Calculated properties

Compound  Symmetry  Method  E$_f$ [eV per atom]
Mg$_5$Pt$_3$  C2/m  r²SCAN  -0.7